With SevenNet-0 (machine-learned potential), we obtain for O_N in Zr₄N (#221) (1 in 8) a substitution energy of -1.2 eV.

Calculations on a (110)-oriented surface of ZrTiPd (#123) (9.0 Å film) with MVS yield a work function of 3.8 eV.

With RS-DDH, we obtain for As_S (site 4 of 8) in ZrSn₃S₈ (#156) (1 in 24) (remark: doubtful: a hybrid seldom loses a moment, so this one has probably kept a false state from its start) a calculated widest gap near the Fermi level of 0.903 eV, a calculated gap between filled and empty levels of 0.000 eV, a net spin moment of the cell of 0.000 μB and a largest spin moment on one atom of 0.000 μB.

With HISS, we obtain for a (10-10)-oriented surface of Hf₃Ir₂RhAl₃ (#189) (18.6 Å film) (remark: doubtful: it includes the strain energy of another functional's geometry) a surface energy of 2.5 J/m2.

Calculations on Br substituting for Cl in a sheet of TaGaOCl4 (1 in 16) with HSE06 hybrid DFT yield a lattice constant a of 3.896 Å, a lattice constant b of 7.245 Å, a height between the outermost atoms of 3.540 Å, a mean distance from the doped site to its nearest neighbour of 2.599 Å and a change in area per atom of 0.434 %.

Calculations on Si_C in Ti₂GaC MAX phase (12.5% Si) with optB88-vdW yield a density of states within about 0.4 eV of the Fermi level of 0.450 states/eV per atom.

With HSE06 hybrid DFT, we obtain for I substituting for S (next to 4 Cd) in CdHgS2 (P3m1) (1 in 16) (remark: doubtful: it includes the strain energy of another functional's geometry) a substitution energy of 1.2 eV.

Calculations on a (110)-oriented surface of zircon-type ScVO₄ (#141) (9.6 Å film) with DFT (PBEsol) yield an electron affinity of 5.2 eV.

Calculations on a (11-20)-oriented surface of ordered Hg₀.₂Zn₀.₈S₀.₂Te₀.₈ (#160) (4.3 Å film) with EV93 yield a calculated band gap of 2.3 eV.

With HSE06 hybrid DFT, we obtain for V_Cd⁰ (site 1 of 2) in Cd₂HgZn₃S₆ (#156) (36-atom cell) (remark: doubtful: the moment doesn't fit the electron count, so bands are partly filled on this k-mesh) a calculated widest gap near the Fermi level of 1.619 eV, a calculated gap between filled and empty levels of 0.000 eV, a net spin moment of the cell of 1 μB and a largest spin moment on one atom of 0.423 μB.

Calculations on a (100)-oriented surface of IrIn₂ (#140) (12.8 Å film) with DFT-LDA yield a work function of 4.2 eV.

With SevenNet-l3i5 (machine-learned potential), we obtain for Cr_Ta in A15 Ta₃Sn (1 in 24) a substitution energy of 0.8 eV.